compound, case, method, remark, result
N-terminated B1 TaN(111) in contact with fcc copper (111), "stack given from the bottom upwards, 9:13 matched surface cells, coherency strain up to 1.2%, azimuthal misorientation 14° between successive crystals' close-packed rows", DFT-r2SCAN, an idealized interface, net Bader charge per area of the lower TaN -3.6 e/nm²; net Bader charge per area of the upper Cu 3.6 e/nm²
Ta-terminated rock-salt TaN(111) / bcc W(110) junction, "stack given from the bottom upwards, 5:6 matched surface cells, coherency strain up to 1%, azimuthal misorientation 19° between successive crystals' close-packed rows", DFT-r2SCAN, an idealized interface, net Bader charge per area of the lower TaN 2.6 e/nm²; net Bader charge per area of the upper W -2.6 e/nm²